- AlH(dmap) adsorbed on Al-terminated NiAl(100), dmap: 1-dimethylamino-2-propoxide: rev-vdW-DF2 r(C–O) within the adsorbate 1.44 Å, r(Al–N) within the adsorbate 2.08 Å, d$_{max}$(C-N) within the adsorbate 1.49 Å, r(Al–H) within the adsorbate 1.82 Å
- hydroxylated monoclinic ZrO2(-111), with 4.5 bridging OH per nm², C atom (in C7H10NZr; bonded to H, 2 C and Zr; one of 5 alike) of the adsorbed product of the step O-Zr(C5H5)(NMe2)2* → O-Zr(C5H5)(NMeCH2)* + HNMe2 (earlier: ZrCp(NMe2)3 binds at O-H and loses NMe2 as HNMe2), coverage 0.75 per nm²: r2SCAN+rVV10 (remark: the product may have lower forms) d(C–H) 1.08 Å, lower end of the C–C bond-length range 1.41 Å, length of the longest carbon–carbon bond 1.42 Å, d(C–Zr) 2.54 Å, height along the surface normal, measured from the adsorbate-free slab's topmost heavy atom 3.2 Å
- thermal ALD of molybdenum films on Mo(111) from Mo(C$_{6}$H$_{6}$)$_{2}$, with H$_{2}$O as the second reactant, doses: 10 Pa for 2 s then 100 Pa for 10 s, with 5 s purges: a mean-field microkinetic model on rev-vdW-DF2 (worse than guessing on published processes) (remark: this model missed its lab check; the model has no sink for the precursor's carbon, so any that stays limits growth; saturation is unsure, as dense layers rebuild the surface; rests on which adsorbates are assumed to crowd each other; the precursor may go on decomposing, so the real window may end far lower; the film may be impure) bottom of the ALD process temperature window, scan of 50–400 °C 325 °C
- fluorinated wurtzite ZnO(0001) with 5.6 bridging F per nm², etch step *ZnF2 + *O + HF(g) + HF(g) → *ZnF2-F + *O-H + HF(g), where F is shared with Zn and Zn (HF splitting its H-F bond over ZnF2 and O, with a second HF as the proton's relay), periodic slab with a lateral area of 1.08 nm²: HSE06-D3(BJ)//r2SCAN+rVV10 (remark: not checked against measurements; a barrierless path may exist; a higher saddle may lie on the way; the polar slab has an unscreened field; the saddle covers only a later part of the step) activation energy E$_{a}$ with respect to the adsorbed reactant state 0.51 eV, ΔE‡ measured from the separated reactants -1.28 eV
- amorphous In-Ga-Zn oxide (In:Ga:Zn = 4:2:3), In atom (with a share of the trapped electrons; neighbours O at 2.08, 2.10, 2.11 and 2.20 Å; nearest metal In at 2.86 Å; 2.07 Å from the defect) at an O vacancy (charge 0; the missing O was bonded to 2 In and 1 Zn; nearest metals In at 1.8 Å, Zn at 2.0 Å, In at 2.1 Å, In at 3.5 Å and Ga at 3.5 Å): LAK on r2SCAN geometries (remark: such values missed their lab check, which had only other elements; a learned potential made the glass) nuclear quadrupole interaction constant C_Q(¹¹⁵In) 132 MHz, quadrupolar asymmetry parameter η$_{Q}$ 0.38
- amorphous In-Ga-O with In:Ga = 1:5, O atom (bonded to 3 Ga; 2.88 Å from the defect) at an O vacancy holding one H (charge +1; as H on metal; the missing O was bonded to 3 Ga; nearest metals Ga at 1.9 Å, Ga at 2.2 Å, Ga at 2.5 Å, Ga at 3.4 Å and Ga at 3.4 Å): DFT-r2SCAN (remark: not checked against measurements; a learned potential made the glass; includes a lasting rearrangement of the glass; without the cell's charged background, about 0.2 eV higher per unit of positive charge; with the core hole its sign may differ) O 1s binding energy shift in the initial-state approximation, relative to the O mean in the pristine film 0.15 eV, change in the atom's initial-state O 1s binding energy on introducing the defect 0.36 eV
- 2H-AlN, C–Ge complex (CN–GeAl), charge +1, spin 1/2, about Cs symmetry, nucleus: Al with 3 N at 1.87 to 1.91 Å and 1 C at 1.97 Å, 1.97 Å from the atom with the most spin, mean of 2 alike: DD-PBE0 on HSE06 geometries (remark: the isotropic part lacks core polarization) a$_{iso}$(²⁷Al) -16.9 MHz, b(²⁷Al) = (A$_{∥}$ − A$_{iso}$)/2 3.72 MHz
- HfSiO$_{4}$ (No. 141), Al–N complex (AlSi–NO), charge +3, spin 1/2, about C1 symmetry, nucleus: N with 1 O at 1.16 Å, part of the defect and with the most spin: r2SCAN on HSE06 geometries quadrupolar coupling constant C$_{Q}$ for nitrogen-14 6.88 MHz, Voronoi spin population of the atom 0.697 electrons
- oxidative addition CoCl$_{2}$(g) + HI(g) → CoHCl$_{2}$I(g): ωB97M-V//ωB97X-D3(BJ) (remark: this method missed its lab check on transition metals' reaction enthalpies; spin-contaminated; a species has a lower, rearranged form) enthalpy of reaction at 298 K 154.1 kJ mol⁻¹, reaction free energy ΔG at 100 °C and 1 bar 195.5 kJ mol⁻¹, reaction free energy ΔG at 200 °C and 1 bar 206.5 kJ mol⁻¹, reaction free energy ΔG at 300 °C and 1 bar 217.4 kJ mol⁻¹, reaction free energy ΔG at 400 °C and 1 bar 228.1 kJ mol⁻¹
- gaseous propene, C atom (bonded to 2 H and C), isolated, in vacuum: CCSD(T) with a fixed core hole on r2SCAN+rVV10 geometries C 1s XPS peak shift in binding energy, referenced to C with 4 bonded H neighbours in CH$_{4}$ vapour -0.53 eV
- the aqueous cleavage of the Ge-F bond of Ge(OH)3-F by HF with H3O⁺, 3 further explicit waters, etchant at 1 mol/L, its parts already together, associative path: ωB97M-V/SMD//B3LYP-D4 (remark: this method missed its lab check; the change with temperature is unreliable) Gibbs free energy barrier at 80 °C (largest rise from the reactants or any preceding minimum, including off-path minima) 43.9 kJ mol⁻¹, base-10 logarithm of the per-bond Eyring rate in s⁻¹ at 80 °C and a pre-associated etchant concentration of 1 mol L⁻¹ 6.4
- CH$_{3}$C(O)$_{2}$CHC(CH$_{3}$)O* dissociation to acac* and O* on Rh(100), acac: acetylacetonate: optB88-vdW//rev-vdW-DF2 (remark: not checked against measurements) surface reaction energy ΔE, each adsorbate in its own cell -0.56 eV
- amorphous Ga-Zn-O with Ga:Zn = 1:2, O atom (bonded to 4 Zn at 1.92 to 2.10 Å), no defects, quench #6: HSE06 on r2SCAN geometries (remark: such values missed their lab check; a learned potential made the glass) NQCC C_Q for ¹⁷O 3.82 MHz
- Sn diffusion along the Rh(111)/Si-terminated 3C-SiC(111) coincidence interface, 4:3 coincidence cell, rotation angle 30°, SiC strained by 0.7% and 0.7%: DFT-r2SCAN (remark: this method missed its lab check; an idealized interface) E$_{m}$ of the substitutional Sn–Rh vacancy pair along [$\bar{1}$01] 1.77 eV, E$_{m}$ of the substitutional Sn–Rh vacancy pair along [1$\bar{2}$1] 1.77 eV
- reaction CH$_{3}$OH* → CH$_{2}$OH* + H* on Al-terminated D023-ZrAl$_{3}$(110): rev-vdW-DF2 d(C–H) at the transition state for the bond being cleaved 1.51 Å, absolute value of the transition-state imaginary frequency, frozen slab 1291 cm⁻¹, q$_{Bader}$(ads) at the TS -0.81 e, change in forward activation energy on including zero-point energy -0.18 eV
- β-Si$_{3}$N$_{4}$(0001) with 6.0 Si-H and 6.0 NH per 100 Å², etch step (*N)2(*NH)SiH + H2O(g) → (*N)2(*NH)Si(OH) + H2(g) (H2O replacing H), periodic slab with a lateral area of 1.50 nm²: r2SCAN+rVV10 position of the slab's highest filled level prior to reaction, with the vacuum level set to zero -5.15 eV, lowest unoccupied level of the slab relative to the vacuum level before reaction -0.64 eV, change in outward dipole moment per cell from the initial surface to the transition state -0.10 e Å
- monoclinic HfO$_{2}$ (No. 14), Nb–O complex (Nb$_{\mathrm{Hf}}$–O$_{\mathrm{i}}$), -2 charge state, S = 1/2, symmetry close to C1: DD-PBE0 on HSE06 geometries summed spin population Σρ(Hf) 0.03 electrons, summed spin population Σρ(Nb) 0.78 electrons, summed spin population Σρ(O) 0.19 electrons
- amorphous indium gallium zinc oxide with an atomic ratio of In:Ga:Zn = 3:1:1, In atom (bonded to 5 O; 3.63 Å from the defect) at interstitial H (charge +1; as a hydroxyl; nearest metals Ga at 2.4 Å, In at 2.6 Å, Ga at 2.6 Å, In at 2.9 Å and In at 2.9 Å): LAK on r2SCAN geometries (remark: such values missed their lab check, which had only other elements; a learned potential made the glass) nuclear quadrupole interaction constant C_Q(¹¹⁵In) 145 MHz
- gas-phase dissociation ScH(NMe2)2⁺ → ScH(NMe2) + NMe2⁺ (rearranged): ωB97M-V//ωB97X-D3(BJ) (remark: not checked against measurements) dissociation energy (T = 0 K) 2.15 eV
- wurtzite GaN (No. 186), Cd–P complex (CdGa–PN), charge 0, spin 1/2, about Cs symmetry, nucleus: Cd with 3 N at 2.12 to 2.13 Å and 1 P at 2.42 Å, part of the defect, 2.42 Å from the atom with the most spin: DFT-HSE06 (remark: the isotropic part lacks core polarization) ¹¹¹Cd principal hyperfine coupling of smallest magnitude 146 MHz, second-largest-magnitude principal value of the ¹¹¹Cd hyperfine tensor 377 MHz, principal component of the ¹¹¹Cd A tensor largest in absolute value 378 MHz
- CoCl$_{2}$* + H* -> CoCl* + HCl* on Co/Si-terminated CoSi(100), H precoverage 15.4 per nm², simulation cell of 1.17 nm² in the surface plane: harmonic transition-state theory on r2SCAN+rVV10//rev-vdW-DF2 (remark: the same calculation in rev-vdW-DF2 missed its lab check on clean surfaces' barriers; the energy of spin polarization is rev-vdW-DF2's; the program warned about an electronic state; no saddle, and the path may rise further; the slab's lower magnetic state isn't used) log10 of the backward rate constant in site⁻¹ s⁻¹ at 300 °C and unit coverages 4.7
- Ge$_{4}$SeS$_{3}$ (No. 2), Ta interstitial defect (Ta$_{\mathrm{i}}$), ordered phase of the alloy: DFT-HSE06 (remark: a lower state may be missing; spin-orbit coupling matters here, and is left out; less sure for a partly filled d or f shell; this method missed its lab check) transition level ε(+3/+4) measured from the VBM 0.31 eV, transition level ε(+3/+4) measured down from the CBM 1.32 eV, transition level ε(0/+3) measured from the VBM 0.88 eV, transition level ε(0/+3) measured down from the CBM 0.75 eV, transition level ε(-1/0) measured from the VBM 0.97 eV, transition level ε(-1/0) measured down from the CBM 0.67 eV
- the intermediate in the aqueous cleavage of the Si-O bond of Si(CH2CH2CF3)(OH)2-OSiH3 (a cluster model of a low-k film or a silane's monolayer) by HF2⁻, 3 further explicit waters, etchant at 1 mol/L, associative path; at this point: adduct: ωB97M-V/SMD//B3LYP-D4 Si-O Wiberg bond order (bond to the leaving group) 0.49, IAO atomic charge at the Si centre 1.82 e, leaving O atom charge (IAO) -1.02 e, Wiberg index of the Si–F bond just formed 0.47
- the reaction SiH3Cl* → SiH2Cl* + H* on Ni/Si-terminated NiSi(111) precovered with 1.9 (Cp) per nm², 1.54 nm² cell: harmonic transition-state theory on r2SCAN+rVV10//rev-vdW-DF2 (remark: the same calculation in rev-vdW-DF2 missed its lab check on clean surfaces' barriers; the surface itself rearranges) log10 of the backward rate constant in site⁻¹ s⁻¹ at 300 °C and unit coverages 0.7, log10 γ (reaction probability per gas-phase collision with the surface, no blocking by the layer, 300 °C) -0.1
- c-BN, Cr-on-B substitution (CrB), spin state with total moment 3 μB for defect charge 0 and 4 μB for defect charge -1: HISS (remark: such barriers missed their lab check, and real ones can be far lower) E$_{b}$,n (classical, CC diagram, q = 0 before capture) 0.91 eV, nonradiative electron capture barrier in the Marcus approximation, charge state 0 before capture 0.80 eV
- θ-Al$_{2}$O$_{3}$, Mg–Mg complex (MgAl–MgAl), charge 0, spin 1, on the Al site with 6 O at a mean 1.93 Å and the Al site with 6 O at a mean 1.93 Å, about Ci symmetry, nucleus: O with 2 Al at 1.71 to 1.73 Å and 1 Mg at 1.96 Å, 2.85 Å from the atom with the most spin, mean of 2 alike: DD-PBE0 on HSE06 geometries Fermi contact hyperfine coupling a$_{iso}$ of ¹⁷O -2.05 MHz, axial component of the ¹⁷O hyperfine tensor, (A∥ − A$_{iso}$)/2 -1.77 MHz, e²qQ/h for ¹⁷O 3.10 MHz, Voronoi spin population of the atom 0.018 electrons
- one Ag_Si substitutional defect in the outermost atomic plane of the h-MoSi$_{2}$(10$\bar{1}$1) surface with Si termination: BEEF-vdW on rescaled rev-vdW-DF2 geometries (remark: the same calculation in rev-vdW-DF2 missed its lab check on pure metals) reaction energy ΔE for host + Ag(s) → Ag-substituted host + Si(s) 0.91 eV, segregation energy E$_{seg}$ with respect to the same type of site at a depth of 4.5 Å (negative if this site is favoured) -1.83 eV
- diamond cubic Si, S–H complex (S$_{\mathrm{Si}}$–H$_{\mathrm{i}}$), charge 0, spin 1/2, about C3v symmetry, nucleus: Si with 1 S at 2.33 Å and 3 Si at 2.34 to 2.35 Å, with the most spin, mean of 3 alike: PBEsol on HSE06 geometries (remark: the cell is far too small for this state; the isotropic part lacks core polarization) A$_{iso}$(²⁹Si) -23.2 MHz, axial spin-dipolar term b of the ²⁹Si A-tensor (A∥ = a$_{iso}$ + 2b) -6.49 MHz
- ZrHfO$_{4}$ (No. 7), N-on-O substitution (NO), polar orthorhombic phase, Hf and Zr in alternate (001) planes, charge +2, at a 3-fold site of O, C1 symmetry, local vibrational mode: the only one, mainly a stretch of O-N: DFT-r2SCAN (remark: its lab check passed, but had no case like this) mode frequency (harmonic) 965 cm⁻¹, harmonic vibrational frequency with the defect's ¹⁴N replaced by ¹⁵N 947 cm⁻¹, harmonic frequency ω with an O atom 1.40 Å away from the defect's N labeled as ¹⁸O instead of ¹⁶O 940 cm⁻¹
- clean ZrN(100), ordered monolayer of the amine C18H39N (R-NH2 → RNH2*, R = octadecyl), 3.18 × 10¹⁴ molecules/cm², 1 per cell: r2SCAN+rVV10 on rev-vdW-DF2 geometries (remark: not checked against measurements) grafting energy per molecule from the vapour onto the ungrafted surface (favourable when negative) -2.57 eV, substrate workfunction (WF) before SAM deposition 2.28 eV
- dissociation step Al(N(CH$_{3}$)$_{2}$)3F(ad) → Al(N(CH$_{3}$)$_{2}$)3(ad) + F(ad) on the Al/Ru-terminated RuAl(110) slab: harmonic transition-state theory on r2SCAN+rVV10//rev-vdW-DF2 (remark: the same calculation in rev-vdW-DF2 missed its lab check on barriers; a much lower path may exist; the slab's lower magnetic state isn't used) log10(k$_{1}$/s⁻¹), forward step, T = 200 °C 1.9, log10(k$_{1}$/s⁻¹), forward step, T = 300 °C 4.1, log10(k$_{1}$/s⁻¹), forward step, T = 400 °C 5.6, log10 of the backward rate constant in site⁻¹ s⁻¹ at 300 °C and unit coverages 6.9
- an O vacancy with added NH near the interface of amorphous SiO2 on amorphous InGaZnO4, 0.3 Å into the amorphous SiO2 from interface 1: DFT-r2SCAN (remark: one site in one model; a nearby site is lower; a lower state of another sort isn't counted; the passivant doesn't stay bonded at the defect; includes a wider rearrangement of the stack; not checked against measurements) defect passivation energy versus isolated N$_{2}$ and H$_{2}$ molecules, negative if exothermic, E$_{F}$ at mid-gap of amorphous InGaZnO$_{4}$ -0.90 eV, passivation energy, NH$_{3}$ in and H$_{2}$ out, exothermic < 0, Fermi level at amorphous InGaZnO$_{4}$ mid-gap 0.09 eV